LDA gives ordered CsBa0.5Sr0.5Cl3 (space group #83) (remark: doubtful: it includes the strain energy of another functional's geometry) a CsSrCl3–CsBaCl3 mixing energy (P4/mbm endmembers as reference) of 5.011 meV atom⁻¹.